First-principles data

Formula  Space group  Case  Functional  Remark  Total magnetic moment per atom [μB/atom]
L10 PtMn  -  -0.5% (110) biaxial strain  optB88-vdW  not the ground state  2.18
Co₂RuNi  Cmmm  -  DFT-PBE  -  0.85
SnMoO₄  Cmmm  -  DFT (LDA)  -  0.30
MnCo₇  Cmm2  -  DFT-PBE  -  1.71
Ni₂CrGaO₅  P6₃/mmc  -  DFT (r2SCAN)  -  0.00
Mn₂Fe₂CoNi₃  P4mm  -  DFT-PBEsol  doubtful  1.01
Ba₃FeO₄F  I4/mcm  -  PBE+U  -  0.00
MnGa  P4/mmm  on the lattice of TiGa  WC  -  1.45
Gd₃Co₁₁Si₄  P6/mmm  -  PBE+U  -  0.76
CaCu5-type ThNi₅  -  +1.5% (0001) biaxial strain  DFT (LDA)  -  0.07
Eu3MnCoC6  P63/m  -  PBE+U  -  1.66
double perovskite Ba₂FeWO₆  Fm-3m  -  PW91  -  0.40
Nb4VN5  I4/mmm  -  hybrid DFT (HSE06)  -  0.20
RhCo2  C2/m  -3% uniaxial strain along [010]  rSCAN  -  1.52
Hf2CoNiSi2  R3m  -0.5% uniaxial strain along [0001]  DFT (LDA)  -  0.00
La₂Co₃Ge₃Si₂  Ibam  -  DFT-PBE  -  0.07